| Formula | System | Method | Remark | Defect-induced increase in the s-electron population of the atom's sphere |
|---|---|---|---|---|
| low-density amorphous structure of InGaZnO4 at 5.24 grams per cubic centimetre | In atom (with a share of the trapped electrons; neighbours O at 2.13, 2.29 and 2.50 Å; nearest metal Zn at 3.02 Å; 3.78 Å from the defect) at interstitial H (charge -1; as a hydroxyl; nearest metals Zn at 2.5 Å, In at 2.7 Å, In at 2.9 Å, Zn at 3.0 Å and In at 3.4 Å) | DFT-r2SCAN | a learned potential made the glass; the structure isn't a minimum in HSE06; it may ionize in a larger cell; metals trap two of the electrons, and in HSE06 such forms are almost never as stable as charge +1 | 0.27 |